Task: estimate the DFT-PBEsol result for BaMgAsH (P3m1).
Answer: electron effective mass m* 0.28 m_e

Task: estimate the PBEsol+DMFT result for Ga substituting for Ni in Ni (Fm-3m) (1 in 27).
Answer: long-time d-shell moment in the paramagnet (maximum over sites) 0.309 μB and max. instantaneous d moment 1.044 μB